* hexagonal BN, Cu on B's site: hybrid DFT (HSE06) nearest-neighbor Cu-N distance (charge state -2) 1.91 Å, off-centre displacement of the Cu atom at charge -2 1.37 Å
* orthorhombic tantalum(V) nitride, Cu_Ta defect, 8f Wyckoff site, 6 N neighbours, mean distance 2.09 Å: DD-RSH-CAM nearest-neighbor Cu-N distance (charge state +2) 1.92 Å, off-centre displacement of the Cu atom at charge +2 0.55 Å, nearest-neighbor Cu-N distance (charge state +1) 1.89 Å, off-centre displacement of the Cu atom at charge +1 0.52 Å, nearest-neighbor Cu-N distance (charge state -3) 1.98 Å, off-centre displacement of the Cu atom at charge -3 0.15 Å